Computed values

We ran MACE-MPA-0+D3(BJ) (machine-learned potential) on BaAlGaB2O7 (R3, rhombohedral) and found that its maximum phonon frequency at Γ (simulation cell) is 1250 cm⁻¹ and its alloy formation enthalpy from the R32 parent compounds BaGa2B2O7 and BaAl2B2O7 is -2.650 meV per atom.
We ran PET-OMat-S (machine-learned potential) on NbVSn2S6Se2 (Cm, monoclinic) and found that its maximum phonon frequency at Γ (simulation cell) is 352.7 cm⁻¹ and its alloy formation enthalpy from the Ima2 parent compounds VSnS3Se and NbSnS3Se is 1.637 meV per atom.
When Hf7Ta (Im-3m, cubic) is calculated with SevenNet-0 (machine-learned potential), the maximum phonon frequency at Γ (simulation cell) is 85.36 cm⁻¹.
We ran MACE-MPA-0 (machine-learned potential) on BaSrAgSbO6 (I-4, tetragonal) and found that its maximum phonon frequency at Γ (simulation cell) is 609.8 cm⁻¹.
When La2Cu6Al (P-3m1, trigonal) is calculated with PET-OMat-S (machine-learned potential), the maximum phonon frequency at Γ (simulation cell) is 252.4 cm⁻¹.
We ran DFT-r2SCAN on ScAl3Se4Te2 (C2, monoclinic) and found that its maximum phonon frequency at Γ (simulation cell) is 340.5 cm⁻¹.
We ran SG4 on BaPbAlBiO6 (F-43m, cubic) and found that its maximum phonon frequency at Γ (simulation cell) is 695.8 cm⁻¹.
When NaAcPb2Se3S (Imm2, orthorhombic) is calculated with SevenNet-l3i5 (machine-learned potential), the maximum phonon frequency at Γ (simulation cell) is 162.2 cm⁻¹ and the alloy formation enthalpy from the I-4m2 parent compounds NaAcPb2S4 and NaAcPb2Se4 is -0.908 meV per atom.
We ran PET-OMAD-S (machine-learned potential) on La12AgAu2Zn6Al3 (C2, monoclinic) (remark: doubtful: this method may have relaxed the cell to another structure than the given one) and found that its maximum phonon frequency at Γ (simulation cell) is 218.2 cm⁻¹ and its alloy formation enthalpy from the C2/m parent compounds La4AgZn2Al and La4AuZn2Al is 0.035 meV per atom.
When NiAlO4 (Pmmm, orthorhombic) is calculated with MACE-MPA-0 (machine-learned potential), the maximum phonon frequency at Γ (simulation cell) is 602.1 cm⁻¹.
We ran MACE-MPA-0+D3(BJ) (machine-learned potential) on Rb6Tl3As2P (C2, monoclinic) and found that its maximum phonon frequency at Γ (simulation cell) is 209.9 cm⁻¹ and its alloy formation enthalpy from the Amm2 parent compounds Rb2TlAs and Rb2TlP is 1.197 meV per atom.
We ran DFT-PBEsol on Si4CSn3 (Cm, monoclinic) and found that its maximum phonon frequency at Γ (simulation cell) is 796.4 cm⁻¹.
We ran MACE-MPA-0 (machine-learned potential) on Zn3CdHg2O6 (Cm) and found that its maximum phonon frequency at Γ (simulation cell) is 641.1 cm⁻¹ and its alloy formation enthalpy from the R-3m parent compounds Cd2HgO3 and Zn2HgO3 is 15.02 meV per atom.
When Ag3AsSe4 (Pmn21, orthorhombic) is calculated with DFT-PBEsol, the maximum phonon frequency at Γ (simulation cell) is 261.5 cm⁻¹.
We ran DFT-r2SCAN on SnGe3SSe3 (Pm, monoclinic) and found that its maximum phonon frequency at Γ (simulation cell) is 224.3 cm⁻¹.
We ran rigid-ion Morse (force field) on CaZrGe2O7 (C2, monoclinic) and found that its maximum phonon frequency at Γ (simulation cell) is 976.0 cm⁻¹.